DFT results

ordered Cd0.5Zn0.5O (space group No. 122); rev-vdW-DF2; calculated gap between filled and empty levels: 0.040 eV
Ni2AuSn2(11-20) slab (space group No. 156), 8.5 Å thick film; DFT (PBEsol); surface energy: 1.12 J/m2